baddeleyite-type HfO2, H–O complex (H_i–O_i), charge 0, spin 1/2, about C1 symmetry, nucleus: Hf with 7 O at 2.03 to 2.26 Å, 2.19 Å from the atom with the most spin; r²SCAN on HSE06 geometries (remark: this charge is never the stable one; the isotropic part lacks core polarization); Hf-177 isotropic HFCC -13.6 MHz; ¹⁷⁷Hf anisotropic hyperfine parameter b (A∥ = a + 2b) -0.66 MHz